Simulation summary

| crystal | symmetry | system | functional | remark | substitutional energy [eV] |
|---|---|---|---|---|---|
| Zn2Cl3Br | Pmm2 | substitutional Al on the Zn site (Al(Zn)) (next to 2 Br and 2 Cl), 1 in 8 | PET-OMat-S+D3(BJ) (machine-learned potential) | - | 0.6 |
| Ag3SiF7 | Cm | substitutional Au on the Ag site (Au(Ag)) (3-fold site), 1 in 9 | DFT-PBEsol | - | 1.1 |
| La4N2Se3 | C2/c | substitutional Cl on the Se site (Cl(Se)) (14-fold site), 1 in 12 | N12 | doubtful: it includes the strain energy of another functional's geometry | -0.1 |
| La3BiSe2 | P-3m1 | S substituting for Se, 1 in 8 | WC | doubtful: it includes the strain energy of another functional's geometry | -0.5 |
| MgCd3Zn4O8 | Pm | substitutional Ga on the Cd site (Ga(Cd)) (site 3 of 3), 1 in 6 | hybrid DFT (HSE06) | - | -1.6 |
| HfGe2SiO8 | Pm | Sb substituting for Si, 1 in 4 | SCAN | doubtful: it includes the strain energy of another functional's geometry | 5.1 |
| TaS2 | R-3m | substitutional Nb on the Ta site (Nb(Ta)), 1 in 8 | DFT (LDA) | doubtful: it includes the strain energy of another functional's geometry | -0.1 |
| Sc3RuCo2Sn3 | P-62m | substitutional In on the Sn site (In(Sn)), 1 in 9 | hybrid DFT (HSE06) | doubtful: it includes the strain energy of another functional's geometry | -1.0 |
| Ta4SnC2As | P-6m2 | substitutional Zr on the Ta site (Zr(Ta)) (site 1 of 2), 1 in 16 | DFT-PBEsol | - | -0.9 |
| TaZn3 | P63/mmc | substitutional Nb on the Ta site (Nb(Ta)) (site 2 of 2), 1 in 12 | MACE-MPA-0 (machine-learned potential) | - | -0.4 |
| FeCoNi4S8 | I-4m2 | Bi substituting for S (next to 1 Co and 3 Ni), 1 in 16 | hybrid DFT (HSE06) | - | 1.0 |
| stannite-type Cu2CdSiTe4 | - | substitutional Bi on the Te site (Bi(Te)), 1 in 16 | DFT (LDA) | doubtful: it includes the strain energy of another functional's geometry | 1.1 |
| AuCu5Sn6 | R-3 | substitutional In on the Sn site (In(Sn)), 1 in 12 | hybrid DFT (HSE06) | - | -0.1 |
| TaRuPd2 | P4/mmm | Ni substituting for Ru, 1 in 8 | optPBE-vdW | doubtful: it includes the strain energy of another functional's geometry | -0.4 |
| HfZrTa2Se8 | Cm | substitutional Br on the Se site (Br(Se)) (site 6 of 8), 1 in 16 | rVV10 | - | -0.4 |
| La2AuCu2 | P4/mbm | substitutional Cd on the Cu site (Cd(Cu)), 1 in 12 | hybrid DFT (HSE06) | doubtful: it includes the strain energy of another functional's geometry | 0.3 |